r2SCAN+rVV10 gives Eu3In2P4 [Pnnm, #58] a net magnetic moment μ of 2.33 μB per atom.
r2SCAN predicts that Sr2Pt4Ga3Si [P-4m2, #115] has a calculated E_gap of 0.00 eV.
r2SCAN predicts that Ni8Sn2Sb [Immm, #71] has a heat of formation of -0.09 eV per atom.
r2SCAN gives ZrIr6Si4 [P-6m2, #187] a Vzz(Zr) of -6.00 ×10²¹ V/m², a ηQ(Zr) of 0.00, a size of the Zr NMR quadrupolar coupling CQ of 25.5 MHz and a highest NQR transition frequency for Zr of 7.66 MHz.